Cl diffusion along the coincidence interface of Rh(111) with TiN(001), coincidence-site match of 16:11 surface cells, θ = 4.3°, TiN strain 2.4%, -0.8%; GGA-PBEsol (remark: the same calculation in r2SCAN missed its lab check; an idealized interface); migration barrier of the pair of substitutional Cl and a vacancy on Rh sites (along [-101]): 2.19 eV; migration barrier of the pair of substitutional Cl and a vacancy on Rh sites (along [1-21]): 2.19 eV
Cl diffusion along the Σ9 (114)[1-10] symmetric tilt grain boundary in fcc Rh; GGA-PBEsol (remark: the same calculation in r2SCAN missed its lab check); migration barrier of the pair of substitutional Cl and a vacancy on Rh sites (along [1-10]): 1.49 eV; migration barrier of the pair of substitutional Cl and a vacancy on Rh sites (along [22-1]): 2.01 eV; migration barrier of the Cl interstitial or interstitialcy (along [1-10]): 1.02 eV